DFT results

1. BeSiF6 [R-3]: r2SCAN+rVV10 static εr 11.0
2. Na3PO4 [Pmn2_1]: DFT (r2SCAN) static εr 4.5
3. Na2BeF4 [Fddd]: DFT (r2SCAN) static εr 4.7
4. BaMgF4 [Cmc21]: r2SCAN+rVV10 static εr 9.9 [expt.: BaMgF4 (Cmc21): static permittivity = 10 (film)]
5. Rb3TaO4 [C2]: DFT (r2SCAN) static εr 6.3
6. SrB2C2 [I4/mcm]: DFT (r2SCAN) static εr 17.8
7. Li2Ti2O5 [Ccc2]: DFT (r2SCAN) static εr 6.8
8. Cs3Nb(O2)4 [I-42m]: DFT (r2SCAN) static εr 8.2